When the Tb–4H-SiC(000-1) interface is calculated with r²SCAN, the interface energy is 0.73 J m⁻².

We ran r²SCAN on the TiNi2Ga–N-terminated diamond(110) interface and found that its interface energy is 5.25 J m⁻².

We ran r²SCAN on the CoAl–SiGe(100) interface and found that its interface energy is 1.39 J m⁻².

We ran r²SCAN on PtTe2 on O-terminated diamond(111) and found that its interface energy is -0.61 J m⁻².